Q: What does r2SCAN meta-GGA give for LiMgRhO4 (space group Imma)?
A: The nearest-neighbour Rh–O distance is 1.89 Å, the nearest-neighbour Li–O distance is 1.98 Å and the nearest-neighbour Mg–O distance is 2.06 Å.

Task: estimate the r2SCAN meta-GGA result for BaRhAsF (space group P4/nmm, tetragonal).
Answer: mean Bader effective charge QB of Ba 1.54 e, mean Bader effective charge QB of Rh -0.27 e, mean Bader effective charge QB of As -0.41 e and mean Bader effective charge QB of F -0.86 e

Task: estimate the r2SCAN meta-GGA result for Nb₃O (space group R3̄c, rhombohedral).
Answer: λ at the reflectance dip 420 nm and reflectivity at the bottom of the spectral dip 53 %

Q: What does r2SCAN meta-GGA give for YCuBN (space group P4/nmm, tetragonal)?
A: The yttrium 4d occupation number per atom is 1.7, the band center ε_4d − EF of occupied Y states is -3.84 eV, the copper 3d occupation number per atom is 9.6, the band center ε_3d − EF of occupied Cu states is -3.79 eV, the boron 2p occupation number per atom is 2.4 and the band center ε_2p − EF of occupied B states is -4.47 eV.

Q: What does r2SCAN meta-GGA give for Y₆CoZn (space group I4/mmm, tetragonal)?
A: The DOS(EF) is 0.86 per eV per atom.

Q: What does r2SCAN meta-GGA give for TlYSi2O6 (space group C2/c)?
A: The mh* (8° from c*) is 0.79 m0, the m* of holes at 8° from the a-axis is 2.9 m0 and the mh* (∥ b) is 18 m0.

Q: What does r2SCAN meta-GGA give for K₂Li₁₄Pb₃O₁₄ (space group Immm, orthorhombic)?
A: The DOS effective mass md* of the conduction band is 0.59 m0, the CB effective density of states at 300 K is 1.1e+19 cm⁻³, the energy distance from the lowest conduction band to the next is 1.06 eV, the valence-band hole effective mass is 4.0 m0, the density of states effective mass of holes is 6.3 m0 and the effective density of states at the valence band edge at 300 K is 3.9e+20 cm⁻³.

Task: estimate the r2SCAN meta-GGA result for LiN (space group Immm, orthorhombic).
Answer: absorptive part of the interband relative permittivity at 3 eV 0.84 and absorptive part of the interband relative permittivity at 5 eV 1.3

Task: estimate the r2SCAN+rVV10 result for C₁₀H₈Cl₂F₄Hg₂O₂ (space group P1̄, triclinic).
Answer: theoretical lowest direct bandgap including spin-orbit interaction 4.16 eV

Q: What does r2SCAN meta-GGA give for Y₂PdPtGa₄ (space group Amm2, orthorhombic)?
A: The absorptive part of the interband relative permittivity at 3 eV is 13 and the absorptive part of the interband relative permittivity at 5 eV is 10.

Q: What does r2SCAN meta-GGA give for Mg₂InGa (space group Fm3̄m, cubic)?
A: The absorptive part of the interband relative permittivity at 0.5 eV is 146, the absorptive part of the interband relative permittivity at 0.75 eV is 36, the absorptive part of the interband relative permittivity at 1 eV is 14, the absorptive part of the interband relative permittivity at 1.25 eV is 6.5, the absorptive part of the interband relative permittivity at 1.5 eV is 3.5 and the absorptive part of the interband relative permittivity at 2 eV is 1.7.

Q: What does r2SCAN + spin-orbit coupling give for KCaP (space group P4/nmm, tetragonal)?
A: The SOC-induced valence-band spin splitting is 0.00 meV, the valence-band spin-splitting coefficient α is 0.00 eV Å, the spin-orbit-induced spin splitting in the conduction band is 0.00 meV and the coefficient α of the linear-in-k spin splitting in the conduction band is 0.00 eV Å.

Q: What does r2SCAN+rVV10 give for Ni₂SbTe₂ (space group P6₃/mmc, hexagonal)?
A: The stiffness coefficient c11 is 140 GPa, the stiffness coefficient c12 is 73.9 GPa, the stiffness coefficient c13 is 30.7 GPa, the stiffness coefficient c33 is 44.8 GPa and the stiffness coefficient c44 is 21.2 GPa.

Q: What does r2SCAN meta-GGA give for LaSc₄Si₄ (space group P2₁2₁2₁, orthorhombic)?
A: The EFG tensor eigenvalue Vzz for La is 8.67 ×10²¹ V/m², the EFG asymmetry (La) is 0.11, the La quadrupolar coupling constant CQ (absolute value) is 43.2 MHz and the frequency of the uppermost La NQR line is 9.24 MHz.

Q: What does r2SCAN+rVV10 give for C₃H₆IN₃S₂ (space group C2/c, monoclinic)?
A: The DOS effective mass md* of the conduction band is 6.4 m0, the CB effective density of states at 300 K is 4.1e+20 cm⁻³, the energy distance from the lowest conduction band to the next is 0.00 eV, the valence-band hole effective mass is 6.5 m0, the density of states effective mass of holes is 6.0 m0 and the effective density of states at the valence band edge at 300 K is 3.7e+20 cm⁻³.

Task: estimate the r2SCAN meta-GGA result for Y3MgAgAu2Ga2 (space group Amm2).
Answer: atomic volume 21.4 A^3/atom

Task: estimate the r2SCAN+rVV10 result for AsTe₅ (space group Cmmm, orthorhombic).
Answer: EFG tensor eigenvalue Vzz for As -6.23 ×10²¹ V/m², EFG asymmetry (As) 0.17, As quadrupolar coupling constant CQ (absolute value) 46.8 MHz and frequency of the uppermost As NQR line 23.5 MHz

Q: What does r2SCAN meta-GGA give for HfTi3Al2 (space group P-3m1)?
A: The stiffness coefficient c11 is 230 GPa, the stiffness coefficient c12 is 95.0 GPa, the stiffness coefficient c13 is 54.3 GPa, the stiffness coefficient c33 is 219 GPa, the stiffness coefficient c44 is 76.6 GPa and the stiffness coefficient c14 is 2.6 GPa.

Task: estimate the r2SCAN shifted to the HSE06 gap + spin-orbit coupling result for Na₃Sr₃Bi₂P (space group P6̄2m, hexagonal).
Answer: ordinary index no at 589 nm (E ⊥ c) 3.84 and refractive index for 589 nm light polarised parallel to the c-axis 3.27

Q: What does r2SCAN+rVV10 give for Na₂AgYBr₆ (space group R3, rhombohedral)?
A: The EFG tensor eigenvalue Vzz for Ag is 0.78 ×10²¹ V/m², the EFG asymmetry (Ag) is 0.00, the EFG tensor eigenvalue Vzz for Y is -0.168 ×10²¹ V/m² and the EFG asymmetry (Y) is 0.00.

Task: estimate the HSE06 hybrid DFT result for LaAuO₂ (space group Immm, orthorhombic).
Answer: theoretical Eg (direct) 2.01 eV, theoretical band gap in the presence of spin-orbit coupling 1.79 eV and theoretical lowest direct bandgap including spin-orbit interaction 1.82 eV

Q: What does r2SCAN meta-GGA give for NiIrSn₂ (space group Pnnm, orthorhombic)?
A: The ratio of absorption cross-section to particle volume for a small sphere suspended in water at wavelengths of 400 to 700 nm is 19 μm²/μm³ and the ratio of absorption cross-section to particle volume for a small sphere suspended in water at wavelengths of 700 to 1350 nm is 6.4 μm²/μm³.

Task: estimate the r2SCAN meta-GGA result for Cs₂Ba(SeO₃)₂ (space group R3̄m, rhombohedral).
Answer: CBM effective mass 1.70 m0

Task: estimate the HSE06 hybrid DFT result for Na₃CeF₇ (space group Cm, monoclinic).
Answer: theoretical Eg (direct) 5.13 eV, theoretical band gap in the presence of spin-orbit coupling 5.00 eV and theoretical lowest direct bandgap including spin-orbit interaction 5.00 eV

Q: What does r2SCAN+U give for PuTiF₆ (space group P1̄, triclinic)?
A: The formation energy relative to the convex hull is 92 meV atom⁻¹, the ρ_calc is 5.24 g cm⁻³ and the ΔHf (incl. SOC) is -3.834 eV per atom.

Task: estimate the r2SCAN+rVV10 result for HgZnTe₂ (space group Pna2₁, orthorhombic).
Answer: band gap pressure coefficient 75.8 meV/GPa, theoretical volumetric deformation potential of the energy gap -3.59 eV, theoretical slope of the minimum direct gap vs. ln(V/V0) -3.59 eV and inverse volume compressibility 47.4 GPa

Q: What does r2SCAN + spin-orbit coupling give for C₁₄H₁₂N₆O₆Zn (space group P2₁/c, monoclinic)?
A: The SOC-induced valence-band spin splitting is 0.00 meV, the valence-band spin-splitting coefficient α is 0.00 eV Å, the spin-orbit-induced spin splitting in the conduction band is 0.00 meV and the coefficient α of the linear-in-k spin splitting in the conduction band is 0.00 eV Å.

Task: estimate the r2SCAN+rVV10 result for BaLaAuS3 (space group Cmcm).
Answer: stiffness coefficient c11 114 GPa, stiffness coefficient c12 42.2 GPa, stiffness coefficient c13 25.8 GPa, stiffness coefficient c22 76.0 GPa, stiffness coefficient c23 34.8 GPa and stiffness coefficient c33 103 GPa

Q: What does r2SCAN+rVV10 give for RbHS₃ (space group P2₁, monoclinic)?
A: The mean Bader effective charge QB of Rb is 0.83 e, the mean Bader effective charge QB of H is 0.15 e and the mean Bader effective charge QB of S is -0.33 e.

Q: What does HSE06 hybrid DFT give for La₃WN₅ (space group I4/mcm, tetragonal)?
A: The theoretical E_gap is 1.61 eV.

Q: What does r2SCAN meta-GGA give for Be4H7F (space group Pmn21)?
A: The electron effective mass along the c axis is 0.30 m0, the me* along b is 3.6 m0 and the electron effective mass along [100] is 7.6 m0.

Q: What does r2SCAN + spin-orbit coupling give for FrCu3O2 (space group P-3m1)?
A: The SOC-induced valence-band spin splitting is 0.00 meV, the valence-band spin-splitting coefficient α is 0.00 eV Å, the spin-orbit-induced spin splitting in the conduction band is 0.00 meV and the coefficient α of the linear-in-k spin splitting in the conduction band is 0.00 eV Å.